First-principles data

1. gas-phase protolysis Ni(tmeda)Cl2 + HI → Ni(tmeda)ClI + HCl, tmeda: tetramethylethylenediamine: ωB97X-D3(BJ) new Ni–I bond length in the first product 2.52 angstrom, Mayer bond index for the Ni-I bond formed in the first product 0.90, q$_{Hirshfeld}$(Ni) in product 1 0.24 e, d(H–Cl) of the new bond in the second product 1.28 angstrom, Mayer bond order of the second product's new hydrogen–chlorine bond 0.99